| formula | case | theory | remark | result |
|---|---|---|---|---|
| hcp Ru(0001) roughened by a half-monolayer strip of its own atoms between two straight steps | steps about 14.1 Å apart, 76 Å² surface cell | LAK + Boltzmann transport | the same calculation in r2SCAN missed its lab check | diffusivity of surface scattering, 1 - p (0 if perfectly specular) 0.453; excess resistivity × film thickness per surface, thick-film limit, mean over current directions 3.25 μΩ cm nm; excess resistivity–thickness product per surface in the thick-film limit, with current along the [11-20] step edges 1.92 μΩ cm nm; product of film thickness and extra resistivity from each surface of a thick film, in the [1-100] direction across the step edges 4.58 μΩ cm nm |
| bcc Mo(110) with one adsorbed Mo atom per cell | cell cross-section parallel to the surface: 112 Å² | PBEsol + Boltzmann transport | the same calculation in r2SCAN missed its lab check | diffusivity of surface scattering, 1 - p (0 if perfectly specular) 0.436; excess resistivity × film thickness per surface, thick-film limit, mean over current directions 4.47 μΩ cm nm; (ρ_film − ρ0)·t/2 for a thick film with two identical surfaces, j ∥ [001] 5.14 μΩ cm nm; (ρ_film − ρ0)·t/2 for a thick film with two identical surfaces, j ∥ [1-10] 3.79 μΩ cm nm; cross section for diffuse scattering per defect 36.8 Å²; ρt (defective) − ρt (clean), scaled to an areal defect density of 1 nm⁻² 3.77 μΩ cm nm |
| CsCl-type IrAl(110) roughened by a two-layer-high mound of about one monolayer of its own atoms | 101 Å² surface cell | PBEsol + Boltzmann transport | the same calculation in r2SCAN missed its lab check on pure metals; a wider cell would probably scatter more | diffusivity of surface scattering, 1 - p (0 if perfectly specular) 0.427; excess resistivity × film thickness per surface, thick-film limit, mean over current directions 17.44 μΩ cm nm; (ρ_film − ρ0)·t/2 for a thick film with two identical surfaces, j ∥ [001] 12.20 μΩ cm nm; (ρ_film − ρ0)·t/2 for a thick film with two identical surfaces, j ∥ [1-10] 22.50 μΩ cm nm |
| CsCl-type NiAl(110) with one adsorbed C atom per cell | 93 Å² surface cell | LAK + Boltzmann transport | the same calculation in r2SCAN missed its lab check on pure metals | diffusivity of surface scattering, 1 - p (0 if perfectly specular) 0.624; excess resistivity × film thickness per surface, thick-film limit, mean over current directions 8.68 μΩ cm nm; (ρ_film − ρ0)·t/2 for a thick film with two identical surfaces, j ∥ [001] 4.12 μΩ cm nm; (ρ_film − ρ0)·t/2 for a thick film with two identical surfaces, j ∥ [1-10] 13.27 μΩ cm nm; cross section for diffuse scattering per defect 36.9 Å²; ρt (defective) − ρt (clean), scaled to an areal defect density of 1 nm⁻² 5.14 μΩ cm nm |
| fcc Ir(100) dosed at random with O to 14.4 atoms/nm² and then annealed | 2 structures sampled and averaged, surface repeat unit of 118 Å² | PBEsol + spin-orbit coupling + Boltzmann transport | the same calculation in r2SCAN missed its lab check | diffusivity of surface scattering, 1 - p (0 if perfectly specular) 0.794; (ρ − ρ_bulk)·d per surface of a thick film 6.10 μΩ cm nm |
| Al-terminated θ-CuAl2(110) with one surface Al vacancy per cell | cut with its top layer 1.35 Å above the next (Al) layer, termination variant 1, 163 Å² surface cell | PBEsol + Boltzmann transport | the same calculation in r2SCAN missed its lab check on pure metals | diffusivity of surface scattering, 1 - p (0 if perfectly specular) 0.590; excess resistivity × film thickness per surface, thick-film limit, mean over current directions 7.36 μΩ cm nm; (ρ_film − ρ0)·t/2 for a thick film with two identical surfaces, j ∥ [001] 6.17 μΩ cm nm; (ρ_film − ρ0)·t/2 for a thick film with two identical surfaces, j ∥ [1-10] 8.57 μΩ cm nm; cross section for diffuse scattering per defect 34.7 Å²; ρt (defective) − ρt (clean), scaled to an areal defect density of 1 nm⁻² 4.34 μΩ cm nm |
| C/CoSi2(100), Si-terminated, CaF2-type substrate, one adsorbed C atom per cell | cell cross-section parallel to the surface: 113 Å² | PBEsol + Boltzmann transport | the same calculation in r2SCAN missed its lab check on pure metals; the bare face reconstructs in this cell; includes a change of the whole surface's reconstruction | diffusivity of surface scattering, 1 - p (0 if perfectly specular) 0.589; (ρ − ρ_bulk)·d per surface of a thick film 9.73 μΩ cm nm; cross section for diffuse scattering per defect -5.4 Å²; ρt (defective) − ρt (clean), scaled to an areal defect density of 1 nm⁻² -0.89 μΩ cm nm |
| C54 TiSi2(001) with 3.8 Cl atoms per nm², deposited at random and annealed | mean of 2 samples, 157 Å² surface cell, with a the shortest axis and c the longest | LAK + Boltzmann transport | the same calculation in r2SCAN missed its lab check on pure metals; the bare face reconstructs in this cell; the samples are probably one ordered structure | diffusivity of surface scattering, 1 - p (0 if perfectly specular) 0.334; excess resistivity × film thickness per surface, thick-film limit, mean over current directions 5.47 μΩ cm nm; (ρ_film − ρ0)·t/2 for a thick film with two identical surfaces, j ∥ [100] 5.03 μΩ cm nm; (ρ_film − ρ0)·t/2 for a thick film with two identical surfaces, j ∥ [010] 5.93 μΩ cm nm |
| Al-terminated θ-CuAl2(110) under a thin melt-quenched TiN layer | layer of 44 atoms per nm², mean of 2 samples, cut with its top layer 1.35 Å above the next (Al) layer, termination variant 1, 163 Å² surface cell | PBEsol + Boltzmann transport | the same calculation in r2SCAN missed its lab check on pure metals; a learned potential made the layer; so thin a layer can crystallize, which makes the result depend on the cell | diffusivity of surface scattering, 1 - p (0 if perfectly specular) 0.924; excess resistivity × film thickness per surface, thick-film limit, mean over current directions 11.54 μΩ cm nm; (ρ_film − ρ0)·t/2 for a thick film with two identical surfaces, j ∥ [001] 10.76 μΩ cm nm; (ρ_film − ρ0)·t/2 for a thick film with two identical surfaces, j ∥ [1-10] 12.30 μΩ cm nm |
| Al-terminated (100) surface of CsCl-type RuAl with one Cl adatom per supercell | cell cross-section parallel to the surface: 142 Å² | r2SCAN + Boltzmann transport | this method missed its lab check on pure metals; a wider cell would probably scatter more | diffusivity of surface scattering, 1 - p (0 if perfectly specular) 0.022; (ρ − ρ_bulk)·d per surface of a thick film 0.18 μΩ cm nm; cross section for diffuse scattering per defect 1.1 Å²; ρt (defective) − ρt (clean), scaled to an areal defect density of 1 nm⁻² 0.10 μΩ cm nm |
| Si-terminated (001) surface of MnP-type NiSi with one F adatom per supercell | cleavage plane chosen to leave the surface layer 0.59 Å above the adjacent (Ni) layer, 103 Å² in-plane cell | LAK + Boltzmann transport | the same calculation in r2SCAN missed its lab check on pure metals; the bare face reconstructs in this cell | diffusivity of surface scattering, 1 - p (0 if perfectly specular) 0.438; excess resistivity × film thickness per surface, thick-film limit, mean over current directions 7.86 μΩ cm nm; (ρ_film − ρ0)·t/2 for a thick film with two identical surfaces, j ∥ [010] 9.07 μΩ cm nm; (ρ_film − ρ0)·t/2 for a thick film with two identical surfaces, j ∥ [100] 6.62 μΩ cm nm; cross section for diffuse scattering per defect 1.9 Å²; ρt (defective) − ρt (clean), scaled to an areal defect density of 1 nm⁻² 0.34 μΩ cm nm |
| P21/m AuAl(010) with one adsorbed C atom per cell | 160 Å² surface cell, cell with β = 92° | PBEsol + Boltzmann transport | the same calculation in r2SCAN missed its lab check on pure metals; includes a change of the whole surface's reconstruction; a wider cell would probably scatter more | diffusivity of surface scattering, 1 - p (0 if perfectly specular) 0.483; excess resistivity × film thickness per surface, thick-film limit, mean over current directions 9.68 μΩ cm nm; (ρ_film − ρ0)·t/2 for a thick film with two identical surfaces, j ∥ [100] 11.82 μΩ cm nm; added resistivity times thickness per surface of a thick film (current perpendicular to [100]) 7.53 μΩ cm nm; cross section for diffuse scattering per defect 41.6 Å²; ρt (defective) − ρt (clean), scaled to an areal defect density of 1 nm⁻² 8.34 μΩ cm nm |
| bcc Mo(211) capped with a thin melt-quenched TaN layer | film areal density 44×10¹⁴ cm⁻², averaged over 2 structural models, A = 146 Å² | r2SCAN + Boltzmann transport | this method missed its lab check; a learned potential made the layer | diffusivity of surface scattering, 1 - p (0 if perfectly specular) 0.763; excess resistivity × film thickness per surface, thick-film limit, mean over current directions 8.75 μΩ cm nm; (ρ_film − ρ0)·t/2 for a thick film with two identical surfaces, j ∥ [1-1-1] 7.91 μΩ cm nm; (ρ_film − ρ0)·t/2 for a thick film with two identical surfaces, j ∥ [01-1] 9.59 μΩ cm nm |
| (111)-oriented FCC rhodium surface with roughness from 0.5 ML of random on-lattice Rh adatoms | 2 structures sampled and averaged, surface repeat unit of 100 Å² | LAK + Boltzmann transport | the same calculation in r2SCAN missed its lab check | diffusivity of surface scattering, 1 - p (0 if perfectly specular) 0.916; (ρ − ρ_bulk)·d per surface of a thick film 4.74 μΩ cm nm |
| fcc Al(111) under a thin melt-quenched TiN layer | layer of 43 atoms per nm², mean of 2 samples, 111 Å² surface cell | PBEsol + Boltzmann transport | the same calculation in r2SCAN missed its lab check; a learned potential made the layer; so thin a layer can crystallize, which makes the result depend on the cell | diffusivity of surface scattering, 1 - p (0 if perfectly specular) 0.953; (ρ − ρ_bulk)·d per surface of a thick film 8.51 μΩ cm nm |
| Al-terminated C15 Al2Ca(111) with a flat, clean surface | cleavage plane chosen to leave the surface layer 1.73 Å above the adjacent (Ca) layer, primitive (1×1) cell | LAK + Boltzmann transport | the same calculation in r2SCAN missed its lab check on pure metals | diffusivity of surface scattering, 1 - p (0 if perfectly specular) 0.490; (ρ − ρ_bulk)·d per surface of a thick film 8.76 μΩ cm nm; diffuse fraction (1 − p) for the unrelaxed atomic positions, 0 for mirror-like reflection 0.496; slope of film resistivity versus inverse thickness per surface, thick-film limit, if surface scattering were fully diffuse 17.86 μΩ cm nm |
| bcc W(100) with one adsorbed Al atom per cell | 161 Å² surface cell | PBEsol + Boltzmann transport | the same calculation in r2SCAN missed its lab check; the bare face reconstructs in this cell | diffusivity of surface scattering, 1 - p (0 if perfectly specular) 0.667; (ρ − ρ_bulk)·d per surface of a thick film 11.54 μΩ cm nm; cross section for diffuse scattering per defect 30.2 Å²; ρt (defective) − ρt (clean), scaled to an areal defect density of 1 nm⁻² 5.23 μΩ cm nm |
| (110) surface of fluorite AuAl2 with one H adatom per cell | cell cross-section parallel to the surface: 153 Å² | PBEsol + Boltzmann transport | the same calculation in r2SCAN missed its lab check on pure metals; the bare face reconstructs in this cell | diffusivity of surface scattering, 1 - p (0 if perfectly specular) 0.392; excess resistivity × film thickness per surface, thick-film limit, mean over current directions 6.89 μΩ cm nm; (ρ_film − ρ0)·t/2 for a thick film with two identical surfaces, j ∥ [1-10] 5.22 μΩ cm nm; (ρ_film − ρ0)·t/2 for a thick film with two identical surfaces, j ∥ [001] 8.50 μΩ cm nm; cross section for diffuse scattering per defect 15.9 Å²; ρt (defective) − ρt (clean), scaled to an areal defect density of 1 nm⁻² 2.79 μΩ cm nm |
| Ru/RuAl(110) (thin melt-quenched Ru on a substrate of CsCl type) | film areal density 32×10¹⁴ cm⁻², averaged over 2 structural models, A = 101 Å² | PBEsol + Boltzmann transport | the same calculation in r2SCAN missed its lab check on pure metals; a learned potential made the layer; so thin a layer can crystallize, which makes the result depend on the cell | diffusivity of surface scattering, 1 - p (0 if perfectly specular) 0.593; excess resistivity × film thickness per surface, thick-film limit, mean over current directions 6.45 μΩ cm nm; (ρ_film − ρ0)·t/2 for a thick film with two identical surfaces, j ∥ [001] 2.86 μΩ cm nm; (ρ_film − ρ0)·t/2 for a thick film with two identical surfaces, j ∥ [1-10] 10.05 μΩ cm nm |
| fcc Cu(110) roughened by a compact island of about half a monolayer of its own atoms | cell cross-section parallel to the surface: 108 Å² | LAK + Boltzmann transport | the same calculation in r2SCAN missed its lab check | diffusivity of surface scattering, 1 - p (0 if perfectly specular) 0.329; excess resistivity × film thickness per surface, thick-film limit, mean over current directions 4.34 μΩ cm nm; (ρ_film − ρ0)·t/2 for a thick film with two identical surfaces, j ∥ [1-10] 3.06 μΩ cm nm; (ρ_film − ρ0)·t/2 for a thick film with two identical surfaces, j ∥ [001] 5.64 μΩ cm nm |
| clean RuSi(110) surface (CsCl-type structure) | cell cross-section parallel to the surface: 96 Å² | PBEsol + Boltzmann transport | the same calculation in r2SCAN missed its lab check on pure metals | diffusivity of surface scattering, 1 - p (0 if perfectly specular) 0.257; excess resistivity × film thickness per surface, thick-film limit, mean over current directions 7.97 μΩ cm nm; (ρ_film − ρ0)·t/2 for a thick film with two identical surfaces, j ∥ [001] 3.32 μΩ cm nm; (ρ_film − ρ0)·t/2 for a thick film with two identical surfaces, j ∥ [1-10] 12.62 μΩ cm nm; diffuse fraction (1 − p) for the unrelaxed atomic positions, 0 for mirror-like reflection 0.338; slope of film resistivity versus inverse thickness per surface, thick-film limit, if surface scattering were fully diffuse 31.03 μΩ cm nm |
| CsCl-type OsAl(110) with one adsorbed F atom per cell | 102 Å² surface cell | r2SCAN + Boltzmann transport | this method missed its lab check on pure metals; the bare face reconstructs in this cell | diffusivity of surface scattering, 1 - p (0 if perfectly specular) 0.755; excess resistivity × film thickness per surface, thick-film limit, mean over current directions 8.27 μΩ cm nm; (ρ_film − ρ0)·t/2 for a thick film with two identical surfaces, j ∥ [001] 4.39 μΩ cm nm; (ρ_film − ρ0)·t/2 for a thick film with two identical surfaces, j ∥ [1-10] 12.14 μΩ cm nm; cross section for diffuse scattering per defect 18.0 Å²; ρt (defective) − ρt (clean), scaled to an areal defect density of 1 nm⁻² 1.97 μΩ cm nm |
| Al-terminated fluorite PtAl2(111) with a flat, clean surface | cleavage plane chosen to leave the surface layer 0.85 Å above the adjacent (Pt) layer, primitive (1×1) cell | LAK + Boltzmann transport | the same calculation in r2SCAN missed its lab check on pure metals | diffusivity of surface scattering, 1 - p (0 if perfectly specular) 0.709; (ρ − ρ_bulk)·d per surface of a thick film 11.03 μΩ cm nm; diffuse fraction (1 − p) for the unrelaxed atomic positions, 0 for mirror-like reflection 0.715; slope of film resistivity versus inverse thickness per surface, thick-film limit, if surface scattering were fully diffuse 15.57 μΩ cm nm |
| L10 TiAl(111) roughened by a half-monolayer strip of its own atoms between two straight steps | terraces ~14.8 Å wide, 83 Å² lateral cell | r2SCAN + Boltzmann transport | this method missed its lab check on pure metals; a lower electronic state was found but not used | diffusivity of surface scattering, 1 - p (0 if perfectly specular) 0.887; excess resistivity × film thickness per surface, thick-film limit, mean over current directions 16.18 μΩ cm nm; excess resistivity–thickness product per surface in the thick-film limit, with current along the [1-10] step edges 10.48 μΩ cm nm; product of film thickness and extra resistivity from each surface of a thick film, in the [11-2] direction across the step edges 21.80 μΩ cm nm |
| SiC-capped fcc Ir(111) with a thin, melt-quenched cap | film areal density 45×10¹⁴ cm⁻², averaged over 2 structural models, A = 102 Å² | PBEsol + spin-orbit coupling + Boltzmann transport | the same calculation in r2SCAN missed its lab check; a learned potential made the layer | diffusivity of surface scattering, 1 - p (0 if perfectly specular) 0.754; (ρ − ρ_bulk)·d per surface of a thick film 4.70 μΩ cm nm |
| Mo/Si-terminated (100) surface of A15 Mo3Si with one H adatom per cell | cell cross-section parallel to the surface: 95 Å² | r2SCAN + Boltzmann transport | this method missed its lab check on pure metals | diffusivity of surface scattering, 1 - p (0 if perfectly specular) 0.302; excess resistivity × film thickness per surface, thick-film limit, mean over current directions 6.02 μΩ cm nm; (ρ − ρ_bulk)·t per surface of a thick film (current along the lower-ρ of two perpendicular surface axes) 5.95 μΩ cm nm; resistivity increase times film thickness per surface in the thick-film limit, for current along the more resistive of two perpendicular surface axes 6.08 μΩ cm nm; cross section for diffuse scattering per defect 18.5 Å²; ρt (defective) − ρt (clean), scaled to an areal defect density of 1 nm⁻² 3.69 μΩ cm nm |
| Al/Cu-terminated C2/m CuAl(100) with a flat, clean surface | primitive surface cell, cell with β = 125° | r2SCAN + Boltzmann transport | this method missed its lab check on pure metals | diffusivity of surface scattering, 1 - p (0 if perfectly specular) 0.290; excess resistivity × film thickness per surface, thick-film limit, mean over current directions 5.91 μΩ cm nm; (ρ_film − ρ0)·t/2 for a thick film with two identical surfaces, j ∥ [010] 4.54 μΩ cm nm; (ρ_film − ρ0)·t/2 for a thick film with two identical surfaces, j ∥ [001] 7.25 μΩ cm nm; diffuse fraction (1 − p) for the unrelaxed atomic positions, 0 for mirror-like reflection 0.257; slope of film resistivity versus inverse thickness per surface, thick-film limit, if surface scattering were fully diffuse 20.40 μΩ cm nm |